[DD-PBE0 on HSE06 geometries] monoclinic HfO₂ (P2₁/c), (Sc_Hf + Nb_Hf) complex, charge +1, spin 1/2, about C1 symmetry, nucleus: Nb with 7 O at 1.88 to 2.28 Å, part of the defect, 4.27 Å from the atom with the most spin (remark: transition-metal guests' couplings missed their lab check): isotropic ⁹³Nb hyperfine coupling a = 0.20 MHz, axial ⁹³Nb hyperfine coupling b (A∥ = a + 2b) = -0.13 MHz